Q: What does GGA-PBE give for Sc2InAlN4 (C2/m) (+0.8% uniaxial strain along [100])?
A: The volume is 11.2 Å^3/atom.

Q: What does rVV10 give for AsSb₃ (Cm) (+0.5% biaxial strain in the (100) plane)?
A: The length of lattice vector a is 12.11 Å, the b-axis length is 4.249 Å, the c lattice constant is 4.890 Å, the theoretical density is 5.815 g/cm3, the mean nearest-neighbour distance is 2.781 Å and the shortest As–X distance (X in the first shell) is 2.707 Å.